First-principles data

compound  space group  system  theory  remark  core-level Al 2p binding-energy shift (relative to the perfect crystal) [eV]
α-Al2O3  R-3c  C on O's site next to interstitial H, charge +1, atom: Al with 5 O at 1.83 to 2.01 Å, 1 H at 1.89 Å and 1 C at 2.10 Å, 1.9 Å from the defect  HSE06 ΔSCF on r²SCAN geometries  such values missed their lab check, which had only other elements  0.14
2H-AlN  -  silicon-on-nitrogen substitution, charge -1, atom: Al with 3 N at 1.89 to 1.90 Å and 1 Si at 2.19 Å, 2.2 Å from the defect  HSE06 ΔSCF on r²SCAN geometries  such values missed their lab check, which had only other elements  -1.53